DFT results

Within DFT-PBEsol, ZrHfCTe (11-20) (space group P-3m1) (5.2 Å film) is found to have a work function of 3.94 eV.
Within MS-PBEl, CrMo (110) (space group Pm-3m) (12.7 Å film) is found to have a work function of 4.54 eV.
Within HISS, Zn2AgPd (110) (space group Fm-3m) (10.8 Å film) is found to have a work function of 4.57 eV.
Pd4Ti (001) (space group I4/m) (7.7 Å film) was studied in BLYP, where its work function equals 4.47 eV.
Within DFT-r2SCAN, Fe_Pt in a sheet of platinum disulfide (25% Fe) is found to have a work function of 5.94 eV.
Within vdW-DF3-opt2, Ti6N2O (10-10) (space group P-31m) (17.8 Å film) is found to have a work function of 3.49 eV.
Within DFT-r2SCAN, the (110) surface of Hf3Co2Cu (space group P4/mmm) (6.7 Å film) is found to have a work function of 3.95 eV.
Within DFT (LDA), Ga3ZnY4 (010) (space group Imm2) (10.7 Å film) is found to have a work function of 3.53 eV.
Within optB88-vdW, Pd2Nb (110) (space group I4/mmm) (9.4 Å film) is found to have a work function of 4.96 eV.
Ni3GeSi (11-20) (space group P-6m2) (11.4 Å film) was studied in vdW-DF, where its work function equals 4.65 eV.
GaZnCa6 (100) (space group I4/mmm) (13.1 Å film) was studied in DFT-HSE06, where its work function equals 2.96 eV.
Within DFT-HSE06, a thin film exposing the (10-10) face of Bi2La3Se (about 12 Å thick (on the ordered crystal's own axes)) is found to have a work function of 3.10 eV.
A thin film exposing the (001) face of Sn2RuY (about 11 Å thick (on the ordered crystal's own axes)) was studied in WC, where its work function equals 3.88 eV.
Co3Si (311) (space group Pm-3m) (10.4 Å film) was studied in DFT-PBEsol, where its work function equals 4.62 eV.
Within r2SCAN+SOC, WTa2 (001) (space group I4/mmm) (14.6 Å film) is found to have a work function of 4.00 eV.
A (001) film of TaPd2 (about 12 Å thick, with Ag for the outermost Pd) was studied in DFT-HSE06, where its work function equals 4.48 eV.